| formula | space group | system | theory | remark | result |
|---|---|---|---|---|---|
| bilayer MoSSe with the Se–Se interface (S–Mo–Se/Se–Mo–S) and AbA BcB stacking | - | site order bottom to top, uppercase = anion, symmetric double-gate doping, T_el = 300 K, fixed ions, ΔV = V_vac(top) − V_vac(bottom), each extrapolated to the midplane of the outermost atoms | rev-vdW-DF2 | the same calculation in r2SCAN+rVV10 missed its lab check | out-of-plane potential step at hole sheet concentration p_s = 3×10¹³ cm⁻² -20.3 mV; out-of-plane potential step at hole sheet concentration p_s = 1×10¹³ cm⁻² -31.4 mV; out-of-plane potential step at hole sheet concentration p_s = 0.3×10¹³ cm⁻² -37.2 mV; potential jump at n = p = 0 -40.1 mV; step in electrostatic potential with 0.3×10¹³ excess electrons per cm² -37.3 mV; step in electrostatic potential with 1×10¹³ excess electrons per cm² -31.3 mV |
| the aqueous cleavage of the Hf-O bond of Hf(OH)3-OHf(OH)3 (a cluster model of HfO2) by HF2⁻ | - | 2 further explicit waters, etchant at 1 mol/L, a path on which the metal first binds the new group | PBE0-D3(BJ)/SMD//B3LYP-D4 | this method missed its lab check; includes the metal's uptake of water; the metal may hold too few waters; forms with a further bridge, which can be much lower, were left out | G(INT3) − G(separated reactants) at 25 °C with the bond intact and a new non-water group bound to the metal -141.7 kJ/mol; Gibbs free energy of the fourth transition state (Hf-O bond cleavage) relative to the separated reactants at 25 °C -84.8 kJ/mol; relative free energy of the product complex (PC) at 25 °C, with the sum of the isolated reactants set to zero -102.5 kJ/mol |
| (001)Si/Si₄O₅N₂ structure | - | N atom (bonded to 2 Si at 1.63 Å with an angle of 116°; 0.0 Å from the defect's centre; 3.8 Å into the amorphous Si4O5N2 from the interface) at an N dangling bond (backed by two Si) (charge -1; 3.8 Å into the amorphous Si4O5N2 from the interface) in a stack | PBEsol ΔSCF on HSE06 geometries | atoms' shifts narrowly missed their lab check; one small model of the interface | N 1s chemical shift from the average binding energy in the bulk-like region of the amorphous Si₄O₅N₂ in the absence of the defect -3.25 eV; initial-state component of the N 1s binding-energy shift, referenced to the average peak position inside the pristine a-Si₄O₅N₂ -2.90 eV; ΔBE(N 1s), final-state component, w.r.t. avg. BE inside defect-free a-Si₄O₅N₂ -0.35 eV |
| zinc telluride (ZnTe) | F-43m, cubic | F(Te) | HSE06 | this method missed its lab check | maximum stable charge state, q_max 1 e; minimum stable charge state -1 e |
| atomic oxygen incorporated interstitially just below the Si-terminated (011) facet of IrSi | - | axes b < a < c, 1.3 O atoms/nm², most stable site 2.15 to 4.3 Å deep | rev-vdW-DF2 | a whole plane shifted sideways, so it may depend on the slab's size | lowest of the three vibrational frequencies of O (host atoms fixed) 226 cm⁻¹; O vibrational frequency (second highest of three modes, frozen lattice) 323 cm⁻¹; frequency ν of the stiffest of the three localized O modes with the host held fixed 686 cm⁻¹ |
| phosphorus substituted for silicon at the coincidence interface between silicon-terminated CoSi₂(111) and beta-Si₃N₄(0001) | - | one solute atom per 0.49 nm², with Si₃N₄ strained -1.2% and -1.2% to fit a 4:1 surface-cell match at 0° rotation | r2SCAN | not checked against measurements; an idealized interface, with no sites tried inside the Si3N4 | minimum segregation energy over all sites, relative to a substitutional site in bulk CoSi₂ (negative if bound) 0.03 eV |
| α-Al2O3 | R-3c | vacancy of O, charge +1, spin 1/2, about C2 symmetry, nucleus: O with 4 Al at 1.83 to 2.02 Å, 3.48 Å from the atom with the most spin, mean of 2 alike | DD-PBE0 on HSE06 geometries | - | a_iso(¹⁷O) -11.6 MHz; anisotropic part b of the ¹⁷O hyperfine interaction (A∥ = a_iso + 2b) -2.36 MHz; e²qQ/h for ¹⁷O 2.27 MHz; spin density integrated over the atom's Voronoi cell 0.023 electrons |
| bare (0001) face of ruthenium | - | tetrakis(dimethylamido)hafnium adsorbed on a full inhibitor layer of aniline (bound by aniline → C6H6N* + ½ H2; 1.9 per nm²), less one molecule per cell,, lateral cell area: 1.57 nm² | transition-state theory on r²SCAN+rVV10 | not checked against measurements; with estimated vibrations | molecular desorption activation energy from the local Arrhenius slope at 250 °C 3.16 eV; log10 of the prefactor of molecular desorption in s⁻¹ at 250 °C 23.6; log10(k_des/s⁻¹) for molecular desorption at 150 °C -14.1; log10(k_des/s⁻¹) for molecular desorption at 250 °C -6.9; log10(k_des/s⁻¹) for molecular desorption at 350 °C -2.0 |
| F on O's site in amorphous InGaZnO4 of low density (4.75 g/cm³) | - | at an O site originally bonded to Ga at 1.82 Å, In at 2.06 Å, In at 2.11 Å | HSE06 (relaxed in HSE06) | a learned potential made the glass; not checked against measurements; one site in one model; the ion has left its site, so it's more like an interstitial near a neutral vacancy | (1+/1-) CTL below the CBM -0.48 eV |
| AlCp adsorbed on Al/Sc-terminated Al3Sc(111) | - | - | optB88-vdW//rev-vdW-DF2 | the same calculation in rev-vdW-DF2 missed its lab check on binding energies | free energy of adsorption with harmonic vibrational contributions at 200 °C and 10 Pa -0.47 eV; free energy of adsorption with harmonic vibrational contributions at 300 °C and 10 Pa -0.23 eV; free energy of adsorption with harmonic vibrational contributions at 400 °C and 10 Pa 0.00 eV |
| zinc-blende gallium arsenide | - | nearest-neighbor O(As)–V(Ga) pair, charge 0, spin 1, about Cs symmetry, nucleus: As with 4 Ga at 2.45 to 2.48 Å, 4.13 Å from the atom with the most spin, mean of 2 alike | HSE06 | the isotropic part lacks core polarization; in a test radical the isotropic part was over 25% off the all-electron value | ⁷⁵As isotropic hyperfine coupling constant a_iso 13.4 MHz; axial component T of the As-75 hyperfine tensor (A∥ = a_iso + 2T) 7.33 MHz |
| monoclinic HfO2 | P21/c | Zr on Hf's site next to interstitial H, net spin 1 μB at charge 0 and 0 μB at charge -1, in a metastable form at charge 0 | r2SCAN | one charge is never the lowest (negative U); such energies were too low in their lab check | vertical emission energy for radiative capture of an electron by the defect in charge state 0 0.74 eV; vertical photoionisation energy for electron release from charge state -1 4.14 eV |
| β-Si3N4(0001) with 6.0 OH and 6.0 NH per nm², carrying the product of O-H* + MoF6 → O-MoF5* + HF | - | H2 adsorbed, lateral cell area: 1.50 nm² | r²SCAN+rVV10 | the slab has a lower form | shortest distance from the molecule's H to the surface's O 2.75 angstrom; total Bader charge of the adsorbed molecule 0.00 e |
| cuprite cuprous oxide | - | Siᵢ | HSE06 | a lower state may be missing; a further charge may be stable; this method missed its lab check | minimum stable charge state -1 e |
| conversion of adsorbed CCHCHC(O)CHC and adsorbed oxygen into adsorbed CCHC(O)CHCC and adsorbed OH on Mo(110) | - | - | RPBE//rev-vdW-DF2 | not checked against measurements | reaction energy with each species adsorbed separately 1.07 eV |
| pristine rutile TiO₂(110) after substitution of 2 Br for each of 3.5 O/nm² | - | reaction O(surface) + 2 HBr(g) → 2 Br(surface) + H2O(g), lateral cell area of 1.15 nm² | HSE06//r²SCAN+rVV10 | not checked against measurements; sensitive to the slab's thickness | coverage-averaged reaction energy, 0 → this coverage -0.39 eV; mean ΔE_rxn from 2.6 nm⁻² up to this coverage 0.32 eV |
| RP Ba₂ZrO₄ | - | stress-free, space group P42/ncm, the ideal Ruddlesden-Popper cell's axes a ≤ b, single domain at 0 K and fixed strain | LDA | functionals give different space groups | directionally averaged static relative permittivity ε_r 38.5; static κ along the a axis 47.8; static dielectric constant along b 47.8; total (ionic + electronic) dielectric constant in the c direction 19.7 |
| wurtzite aluminum nitride | P6₃mc, hexagonal | B(N) | r2SCAN | this charge state isn't settled | distance between B and its nearest neighbor N in the +4 charge state 1.48 angstrom; magnitude of the B displacement from its lattice site for defect charge +4 1.89 angstrom; distance between B and its nearest neighbor N in the +3 charge state 1.56 angstrom; magnitude of the B displacement from its lattice site for defect charge +3 1.88 angstrom |
| the reaction Ti(N(CH3)2)CpN* → TiCpN* + N(CH3)2* on N/Ti-terminated TiN(100) | - | - | harmonic transition-state theory on rev-vdW-DF2 | this method missed its lab check on barriers | log10 of the forward rate constant in s⁻¹ at 200 °C -4.8; log10 of the forward rate constant in s⁻¹ at 300 °C -1.6; log10 of the forward rate constant in s⁻¹ at 400 °C 0.7; log10 k_b (s⁻¹ per site, unit coverages) at 300 °C 8.3 |
| vanadium(III) fluoride (VF₃) | R-3c, rhombohedral | - | r²SCAN+rVV10//rev-vdW-DF2 | not checked against measurements; open d shells are described poorly without a U | ΔG_f(200 °C) from V(s) and F₂(g, 1 bar), harmonic approximation -3.003 eV per atom; ΔG_f(300 °C) from V(s) and F₂(g, 1 bar), harmonic approximation -2.941 eV per atom; ΔG_f(400 °C) from V(s) and F₂(g, 1 bar), harmonic approximation -2.880 eV per atom |
| β-gallium oxide | - | nearest-neighbor V(O)–V(O) pair, at O sites with 3 Ga neighbors (average 1.91 Å) and 3 Ga neighbors (average 1.87 Å), spin moment 1 μB in the +3 charge state and 0 μB in the +2 charge state, with the +3 charge state in a metastable structure | HISS | one charge is never the lowest (negative U); the pair isn't bound at some charges; the host also self-traps holes; such barriers missed their lab check, and real ones can be far lower | classical hole capture barrier at charge +2 from the configuration coordinate diagram 0.00 eV; Marcus barrier for hole capture in charge state +2 0.00 eV |
| gas-phase reaction Mg(iPr)2 → Mg(iPr) + iPr | - | - | ωB97M(2)//PBE0-D3(BJ) | not checked against measurements | reaction enthalpy for bond cleavage at 298 K 206.6 kJ/mol |
| monoclinic (P21/c) ZrO₂ where Sc occupies 3.12% of the cation sites and F occupies 1.56% of the anion sites | - | unstressed, disorder represented by a single Zr₃₁ScO₆₃F quasirandom cell | r2SCAN | not checked against measurements | smallest pseudocubic lattice constant 5.157 angstrom; length of the middle pseudocubic axis 5.216 angstrom; length of the longest pseudocubic cell edge 5.336 angstrom |
| α-cristobalite SiO₂(101) at a single-silanol coverage of 4.9 groups/nm² | - | etch step (*O)SiF3 + CH2F2(g) → *OCH2F + SiF4(g) (CH2F2 breaking the last Si-O back bond; once the site has reacted with 2 HF), periodic slab with a lateral area of 1.63 nm² | transition-state theory on rev-vdW-DF2//r²SCAN+rVV10 | r2SCAN+rVV10 missed its lab check on barriers | log10(r/s⁻¹) for barrier crossing per vacant site from the gas at 1 Torr and 25 °C -34.8; log10(r/s⁻¹) for barrier crossing per vacant site from the gas at 1 Torr and 250 °C -19.9; log10(r/s⁻¹) for barrier crossing per vacant site from the gas at 1 Torr and 600 °C -11.8; log10(k/s⁻¹) for barrier crossing from the adsorbed state at 25 °C -29.5; log10(k/s⁻¹) for barrier crossing from the adsorbed state at 250 °C -12.5; log10(k/s⁻¹) for barrier crossing from the adsorbed state at 600 °C -3.4 |
| the gas-phase dissociative electron attachment e⁻ + RhCp(CO)(PH3) → RhCp(CO)⁻ + PH3 | - | - | r²SCAN-D4//ωB97X-D3(BJ) | not checked against measurements | thermodynamic threshold energy at 0 K 0.49 eV |
| reaction Co(tmeda)Cl2(g) + 8/3 SiH4(g) → CoSi2(s) + tmeda(g) + 2/3 SiHCl3(g) + 5 H2(g) | - | tmeda: tetramethylethylenediamine | rev-vdW-DF2 | this method missed its lab check, putting depositions too far uphill | reaction energy without zero-point or thermal corrections -2.81 eV; Δ_rG at 200 °C, p_i = 1 bar for every gas -4.50 eV; Δ_rG at 300 °C, p_i = 1 bar for every gas -4.81 eV; Δ_rG at 400 °C, p_i = 1 bar for every gas -5.12 eV |
| asymmetric Σ75 grain boundary (3 -4 0)/(2 -11 10) (52.2°) of Cu (fcc) with S at the interface | - | most stable arrangement found, 8.34 solute atoms per nm² | LAK + Landauer transport | the same calculation in r2SCAN missed its lab check on pure metals' clean boundaries; the solute changed the boundary's structure; a lower structure may exist | RA_doped − RA_clean 1.507 fΩ m²; RA 1.71 fΩ m²; average probability of electron reflection 66.6 %; ballistic Landauer conductance per unit area 0.3897 ×10¹⁵ S/m² |
| Hf₀.₅Zr₀.₅O₂ (orthorhombic, (100) orientation) on SiO₂ (amorphous) | - | Zr atom (bonded to 6 O at 2.03 to 2.23 Å; 2.5 Å from the defect's centre; 1.0 Å into the orthorhombic Hf0.5Zr0.5O2 from the interface) at an O vacancy (charge 0; 0.3 Å into the orthorhombic Hf0.5Zr0.5O2 from the interface) in a stack | r²SCAN ΔSCF on HSE06 geometries | atoms' shifts narrowly missed their lab check; one small model of the interface; the alloy is an ordered stand-in | core-level Zr 3d binding-energy shift (relative to the mean line inside the orthorhombic Hf0.5Zr0.5O2 without the defect) -0.14 eV |
| adsorbate-free Co (0001) facet | - | surface Co atom (bonded to 9 Co, and to W of the adsorbate; 0.1 Å above the adsorbate-free surface's top heavy atom) beside reacted W(CO)6 (split into C5O5W (on Co) and CO (on Co)), surface coverage 1.19 nm⁻² | PBEsol ΔSCF on r²SCAN+rVV10 geometries | its lab check passed, but had no case like this; other products may be lower; about the mean of a spin-split line | Co 2p3/2 CLS relative to the substrate component -0.18 eV |
| reaction Ir(cyclo[CCH2CH2CHCHCH2CH2CH])(MeCp)* → Ir(MeCp)* + cyclo[CCH2CH2CHCHCH2CH2CH]* on Ir(111) precovered with 5.0 O per nm² | - | simulation cell of 1.61 nm² in the surface plane | rev-vdW-DF2 | this method missed its lab check on clean surfaces' barriers; only an estimate, as no saddle converged | activation energy (E_a) relative to the adsorbed reactant state 2.07 eV; E_a of the reverse step, with the products adsorbed apart as the reference 2.33 eV |
| CdF₂(111) | - | reaction Cd* + 2 F* + 2 Al(CH3)3(g) → Cd vacancy + Cd(CH3)2(g) + 2 AlF(CH3)2(g) at a top Cd atom (originally bonded to 7 F), lateral cell area of 1.50 nm² | HSE06-D3(BJ)//r²SCAN+rVV10 | r2SCAN+rVV10 missed its lab check on which materials etch | overall energy of reaction per atom etched 1.38 eV |
| hydrogen interstitial (H_i) in a-In-Ga-Zn-O with In:Ga:Zn = 5:1:6 | - | averaged over 6 sites, each with 2 Zn neighbours | HSE06 | a learned potential made the glass; not checked against measurements; in r2SCAN it would probably ionise first at some sites | lowest single-jump barrier, M–H → M′–H, charge -1 0.88 eV |